Calculated properties

Calculations on TaRb3O4 (#62) with r²SCAN+rVV10 yield a mean atomic volume of 22 Å3/atom.

With r²SCAN+rVV10, we obtain for BaK3SbTe (#187) a D_calc of 3.72 g/cm^3, an E_hull (compound itself excluded from the hull) of 30 meV atom⁻¹ and a cohesive energy per atom of 2.80 eV per atom.

Calculations on SnPbS2 (#26) with HSE06 yield a calculated lowest direct bandgap of 1.58 eV.

With r²SCAN+D4, we obtain for BPS4 (#23) an E_form of -0.4 eV per atom.

With r2SCAN, we obtain for Tc3ReTh2 (#194) an E_form of -0.1 eV per atom.

Calculations on HgK2Se2 (#139) with HSE06 yield a calculated lowest direct bandgap of 2.66 eV.

Calculations on Be3NiCo2 (#63) with r2SCAN yield a D_calc of 6.62 g/cm^3, a cohesive energy per atom of 4.55 eV per atom and a N(E_F) of 0.406 per eV per atom.

With anisotropic Eliashberg theory in PBEsol, we obtain for L10 AgAu (P4/mmm) a superconducting transition temperature from anisotropic Eliashberg theory of 0.0 K.